Crystal; Case; Functional; Remark; Result
clean α-Al₂O₃(0001) surface; "surface Al atom (bonded to 3 O, and to Cl of the adsorbate; 0.5 Å above the adsorbate-free surface's top heavy atom) beside the adsorbed product of the step BCl3 → BCl2* + Cl*, at a coverage of 0.73/nm²"; HSE06 ΔSCF on r2SCAN+rVV10 geometries; "its lab check passed, but had no case like this; the product may have lower forms"; core-level Al 2p3/2 binding-energy shift (relative to the substrate's own line) -0.56 eV
low-cristobalite SiO₂(101) with surface chlorine at an areal density of 4.9 nm⁻²; "Al atom (in C2H6Al; bonded to 2 C, and to Cl of the surface) of reacted AlMe3 (split into C2H6AlCl (with Cl from the slab, with no bond to the surface) and CH3 (on Si)), at a coverage of 0.61/nm²"; HSE06 ΔSCF on r2SCAN+rVV10 geometries; "not checked against measurements; other products may be lower"; core-level Al 2p3/2 binding-energy shift (relative to Al bonded to 3 C in gaseous AlMe3) 0.04 eV